Y2Pd3Ag4 in C2/m, #12; r²SCAN; interband ε2 (3 eV): 13; interband ε2 (5 eV): 7.0
Ti4MoCo3 in P4/mmm; r²SCAN; interband ε2 (0.5 eV): 61; interband ε2 (0.75 eV): 42; interband ε2 (1 eV): 27; interband ε2 (1.25 eV): 26; interband ε2 (1.5 eV): 27; interband ε2 (2 eV): 23